Crystal; Space group; System; Theory; Result
RbKBi₂O₄; C2, no. 5; -; hybrid DFT (HSE06); "lattice parameter a 8.032 Å; unit-cell edge length b 8.554 Å; length of lattice vector c 5.965 Å; crystallographic density D_x 5.987 g/cm3; avg. NN distance r_NN 2.243 Å; conventional unit cell angle β 124.8 degrees"
Zn₃Cd₃S₂SeTe₃; Cm, no. 8; -; OFR2; ΔE_f -0.60 eV per atom
(100) Hg₄ZnSe₂Te₃ surface; Imm2, no. 44; 6.6-Å-thick slab; hybrid DFT (HSE06); EA 4.09 eV
CuCNS; P63mc; Ti substituting for Cu, 1 in 8; MACE-MPA-0 (machine-learned potential); substitution energy E_sub -0.47 eV